Computed values

At the OFR2 level, Nb2Pd in Fmmm (+1% biaxial strain in the (100) plane, other dimensions held) shows a density of states within about 0.2 eV of the Fermi level of 0.729 states/eV per atom, a mean Fermi velocity of 4.987 10⁵ m/s, an energy relative to the unstrained cell of 3.835 meV/atom and a mean in-plane stress, positive in tension of 4.049 GPa.

According to r²SCAN, Ta2ZnAl in Amm2, #38 has a volume of 16.2 Å³ per atom.

According to PET-OMat-S (machine-learned potential), Cu2SnSiO6 in Pmm2, #25 ([100], [010] shear strain component = +1.5%) (remark: not the ground state; without LO-TO splitting) has a highest zone-center phonon frequency of 893 cm⁻¹.

At the PET-MAD-S 1.6 (machine-learned potential) level, Ra2ZrSnO6 in Fm-3m, #225 (under biaxial strain of +1% in the (001) plane) shows a volume of 15.5 Å³ per atom.

According to LDA, CdSe in P6222, #180 has a density of states within about 0.4 eV of the Fermi level of 0.067 states/eV per atom.

According to PBEsol, HgZn3SSe3 in Cm, #8 has a volume of 22.9 Å³ per atom.

At the HSE06 level, MgYScNi2 in I-4m2, #119 shows a lowest optical phonon at the zone centre (negative if imaginary) of 76.55 cm⁻¹.

At the r²SCAN+SOC level, TiTaNb4N6 in P-6m2, #187 shows a volume of 10.5 Å³ per atom.

At the PET-OMAD-S (machine-learned potential) level, SrBa2PbTeSe3 in Pm, #6 shows a formation energy of -1.57 eV per atom.

At the r²SCAN level, BaCaN4 in C2 shows a shortest distance from Ca to its first shell of neighbours of 2.332 Å and a longest distance from Ca to its first shell of neighbours of 2.869 Å.

According to r²SCAN, KAgMgS2 in P2/c (remark: without LO-TO splitting) has a highest zone-center phonon frequency of 384 cm⁻¹.

According to PBEsol, Ca2HfTaN4 in P2/m, #10 has a lowest optical phonon at the zone centre (negative if imaginary) of 112.0 cm⁻¹, an electron-phonon coupling constant λ of 0.486 and an electrons' mean free path at 300 K of 8.072 nm.

According to LDA, HfMo2VC4 in P4/mmm, #123 has a density of states within about 0.2 eV of the Fermi level of 0.478 states/eV per atom.

At the rVV10 level, HfSn4Se9Te in P3m1, #156 (constrained to the HfPt4Se9Te lattice) shows a density of states within about 0.4 eV of the Fermi level of 0.230 states/eV per atom.

According to HSE06, CaNi4S2O6 in P-3m1, #164 has a net magnetic moment of 0.15 μB per atom.

According to SCAN, Ru2B3 in P63/mmc, #194 has a density of states within about 0.2 eV of the Fermi level of 0.172 states/eV per atom.